Simulation summary

| Compound | System | Theory | Remark | Result |
|---|---|---|---|---|
| surface reaction CH₃C(CH₃)O* + O* ⟶ CH₃C(CH₂)O* + OH* on the Mo(110) slab | - | harmonic transition-state theory on optB88-vdW//rev-vdW-DF2 | the same calculation in rev-vdW-DF2 missed its lab check on barriers | log10 of the forward rate coefficient in s⁻¹ per surface site at 200 °C, for unit coverages of the reactants -1.2; log10 of the forward rate coefficient in s⁻¹ per surface site at 300 °C, for unit coverages of the reactants 1.2; log10 of the forward rate coefficient in s⁻¹ per surface site at 400 °C, for unit coverages of the reactants 3.0; 300 °C reverse rate constant per site at unit coverages, log10(k/s⁻¹) 6.1 |
| the reaction cyclo[CCH2CH2CHCHCH2CH2CH]* + O* → cyclo[CCCH2CH2CHCHCH2CH2]* + OH* on Ru(0001) | - | harmonic transition-state theory on RPBE//rev-vdW-DF2 | - | log10 of the forward rate coefficient in s⁻¹ per surface site at 200 °C, for unit coverages of the reactants 2.2; log10 of the forward rate coefficient in s⁻¹ per surface site at 300 °C, for unit coverages of the reactants 4.2; log10 of the forward rate coefficient in s⁻¹ per surface site at 400 °C, for unit coverages of the reactants 5.6; 300 °C reverse rate constant per site at unit coverages, log10(k/s⁻¹) 4.7 |
| reaction CN* → C* + N* on Ir(111) precovered with 7.8 CH per nm² | 1.03 nm² cell | harmonic transition-state theory on r²SCAN+rVV10//rev-vdW-DF2 | the same calculation in rev-vdW-DF2 missed its lab check on clean surfaces' barriers; the barrier may be too high, as the path starts above the reactants' lowest state | log10 of the forward rate coefficient in s⁻¹ at 200 °C -21.0; log10 of the forward rate coefficient in s⁻¹ at 300 °C -15.3; log10 of the forward rate coefficient in s⁻¹ at 400 °C -11.2; 300 °C reverse rate constant per site at unit coverages, log10(k/s⁻¹) -4.5 |
| reaction CN* → C* + N* on Rh(111) precovered with 5.0 CH3C per nm² | 1.01 nm² cell | harmonic transition-state theory on RPBE//rev-vdW-DF2 | the barrier may be too low, as DFT didn't follow the whole path | log10 of the forward rate coefficient in s⁻¹ at 200 °C -10.8; log10 of the forward rate coefficient in s⁻¹ at 300 °C -6.9; log10 of the forward rate coefficient in s⁻¹ at 400 °C -4.1; 300 °C reverse rate constant per site at unit coverages, log10(k/s⁻¹) -2.9 |